DFT results

* Si1 Y2 Zn3 (space group Pmc21): r²SCAN bulk modulus B_0 83 GPa